First-principles data

Q: What does HISS give for near-interface C_O in an a-SiO2/a-InGaZnO4 stack (at a depth of 6.4 Å in amorphous InGaZnO4 from interface 2) (remark: one site in one model; one charge is only metastable; includes a wider rearrangement of the stack; an unsure charge correction; the same calculation in HSE06 missed its lab check)?
A: The trap energy ET − EV for the +4/+3 transition, with respect to the a-InGaZnO4 valence band is 4.85 eV.